Calculated properties

formula	space group	method	calculated lowest direct band-gap energy E_dir [eV]	experiment
ordered Ga0.25Al0.75As	Pm, no. 6	GW (G0W0 from PBE)	1.783	Ga0.25Al0.75As (alloy, F-43m): smallest direct gap = 2.42 eV (300 K, Schottky barrier photoresponse)